Computed values

We ran a mean-field microkinetic model on optB88-vdW//rev-vdW-DF2 (worse than guessing on published processes) on thermal ALD of MoSi2 on Si-terminated hexagonal MoSi2(10-11) from Mo((CH3)3CN)2(N(CH3)2)2, then SiH2I2 (doses: 10 Pa for 2 s then 100 Pa for 10 s, with 5 s purges) (remark: this model missed its lab check; growth from the precursor alone may be false; the model has no sink for the precursor's carbon, so any that stays limits growth; saturation is unsure, as dense layers rebuild the surface; no growth of MoSi2, with solid C favoured; that may be false, as this functional puts deposition too far uphill; not yet steady) and found that its net Mo growth per cycle at 200 °C is 0.0073 atoms/nm² and its net Si growth per cycle at 200 °C is 0.015 atoms/nm².
When aqueous Si–N hydrolysis of the SiF3-N(SiH3)2 cluster model of SiN_x with water as the attacking species (pure water, 2 explicit water molecules added, via the associative pathway) is calculated with ωB97M-V/SMD//B3LYP-D4 (remark: this method missed its lab check), the electronic complexation energy (reactant complex minus separated reactants) is -25.7 kJ mol⁻¹, the Eel(TS1, Si-O formation) − Eel(separated reactants) is -25.5 kJ mol⁻¹, the electronic energy of adduct IM1 with respect to the separated reactants is -50.4 kJ mol⁻¹, the electronic energy change from the separated reactants to the second transition state, in which a new Si–O bond is formed is -20.8 kJ mol⁻¹, the electronic energy of the second intermediate (adduct) relative to the isolated reactants is -39.7 kJ mol⁻¹ and the electronic energy of transition state 3, where the silicon–oxygen bond breaks and hydrogen is transferred, relative to infinitely separated reactants is -21.7 kJ mol⁻¹.
When a defect pair of a H interstitial defect and a Zr vacancy in zirconium disilicide (space group Cmcm) is calculated with r2SCAN (remark: not checked against measurements), the defect formation energy relative to the lowest-energy H site at the Zr-rich limit where a native defect becomes spontaneous is 3.59 eV, the defect formation energy relative to the lowest-energy H site at the Si-rich limit where a native defect becomes spontaneous is 0.00 eV and the formation energy relative to the most stable H site, at the midpoint of the chemical potential range is 1.24 eV.
When a defect pair of a C atom occupying a Si lattice site and a C atom occupying a Si lattice site in beta-trisilicon tetranitride (spin state with total moment 0 μB for defect charge 0 and 1 μB for defect charge -1, metastable form of the defect at charge -1) is calculated with DD-r²SCAN + one-dimensional multiphonon theory with HSE06 coupling (remark: one charge is never the lowest (negative U); the pair isn't bound at some charges; other routes probably dominate; such values missed their lab check badly, and real capture can be far faster), the direct MPE hole capture cross section at room temperature (initial charge -1) is 3.4e-24 cm².
We ran rev-vdW-DF2 on an ordered monolayer of the silanetriol C4H12O3Si (O-H* + R-Si(OH)3 → O-Si(OH)2R* + H2O, R = butyl) on 4H-SiC(0001), with one OH on each top Si atom (areal density 4.07 nm⁻², 1-molecule supercell) (remark: this kind of calculation missed its lab check; on the hexagonally stacked one of this polytype's two terraces; such changes were mostly too negative; the silanes aren't cross-linked; the uncoated slab has two close forms, which differ in work function) and found that its change in work function after coating, taken as the vacuum-level step with band bending neglected is 0.81 eV.
When a Ga atom (bonded to 3 N at 1.86 to 1.87 Å; 2.4 Å from the defect's centre; 6.0 Å into the Al0.25Ga0.75N from the interface at the N face (000-1) of GaN) at an N vacancy (charge +3; 6.1 Å into the Al0.25Ga0.75N from the interface at the Ga face (0001) of GaN) in a stack of pseudomorphic Al0.25Ga0.75N on GaN(0001) is calculated with HSE06 (remark: one small model of the interface; the alloy is an ordered stand-in), the ground-state IAO charge of Ga is 0.89 e.
We ran HSE06 on a NH-decorated O vacancy near the interface of monoclinic HfO2(001) on an amorphous SiO2 layer (2.0 Å into the a-SiO2 from interface 1) (remark: one site in one model; shallow levels aren't counted; includes a wider rearrangement of the stack; a more oxidized form may be more stable) and found that its favoured charge state with the Fermi level at the valence band edge of monoclinic HfO2 is 4 e and its thermodynamically stable charge q with EF at EC of monoclinic HfO2 is 0.00 e.
When an O atom (bonded to 3 In and 1 Zn; 3.98 Å from the defect) at interstitial H (charge +1; as a hydroxyl; nearest metals Zn at 2.5 Å, Zn at 2.5 Å, In at 2.7 Å, In at 3.0 Å and In at 3.0 Å) in a-In-Zn-O (cation ratio In:Zn = 1:1) is calculated with r2SCAN (remark: such values missed their lab check; a learned potential made the glass; the sign means little, as η is near 1), the C_Q(¹⁷O) is -1.13 MHz and the electric field gradient asymmetry parameter is 0.92.
When a defect pair of a Ge atom occupying an Al lattice site and a N vacancy in w-aluminium nitride (μ_tot(q = -2) = 0 μB, μ_tot(q = -3) = 1 μB) is calculated with HSE06 (remark: such values missed their lab check), the Franck–Condon energy EFC in final charge state -2, from the ground-state geometry of initial charge state -3 is 0.80 eV, the dimensionless Huang–Rhys coupling constant S for the defect relaxing in charge state -2 from its charge -3 geometry is 22, the effective mode energy in charge state -2, one-dimensional -2/-3 configuration coordinate is 30 meV, the Franck–Condon energy EFC in final charge state -3, from the ground-state geometry of initial charge state -2 is 0.96 eV, the dimensionless Huang–Rhys coupling constant S for the defect relaxing in charge state -3 from its charge -2 geometry is 25 and the effective mode energy in charge state -3, one-dimensional -2/-3 configuration coordinate is 32 meV.
When a shorted capacitor of polar (Pca21) HfO2 (001) between Co-ended CoSi2(001) electrodes (8 cation planes thick, fluorite-type CoSi2 strained to fit the film, abrupt single-domain model, polarization counted from cubic fluorite) is calculated with PBEsol on r²SCAN+rVV10 geometries (remark: the same calculation in HSE06 missed its lab check; the electrode is strained by up to 5.6%), the hole barrier height for polarization directed toward the interface is 1.38 eV.
When the gas-phase reaction Fe(CO)4(CNMe) → Fe(CO)4 + CNMe (CNMe: methyl isocyanide) is calculated with a collision-limit estimate on CCSD(T)//PBE0-D3(BJ) (remark: not checked against measurements; a ground state's spin is unsure; a large T1 diagnostic), the upper bound on log10(k∞/s⁻¹) at 300 °C is -0.2 and the upper bound on log10(k∞/s⁻¹) at 400 °C is 2.7.
When a surface In atom (bonded to 3 As, and to Cl of the adsorbate; 0.3 Å below the adsorbate-free surface's top heavy atom) beside the adsorbed product of the step MoO2Cl2 → MoO2Cl* + Cl* on pristine InAs(110) (adsorbate coverage of 0.64 per nm²) is calculated with HSE06 ΔSCF on r²SCAN+rVV10 geometries (remark: its lab check passed, but had no case like this; its calibration, in a metal, may not carry over; the product may have lower forms), the In 3d5/2 BE (vs. E_vac of the adsorbate-free surface, one-point calibration to experiment) is 449.19 eV.